DFT results

- tausonite (strontium titanate), -1% biaxial strain in the (001) plane: PET-MAD-S 1.6 (machine-learned potential) strain energy 2.884 meV/atom, average in-plane normal stress (+ tensile, − compressive) -3.929 GPa
- PZT 50/50 in Pmm2, orthorhombic, +2.25% biaxial strain in the (010) plane, other dimensions held: PBE0 computed Eg^dir 4.379 eV
- Sn3Mg5Na2 in I4/mmm, tetragonal: DFT-PBEsol volume per atom 25.5 Å³ per atom
- TiFeCl6 in R3: DFT (LDA) volume per atom 20.6 Å³ per atom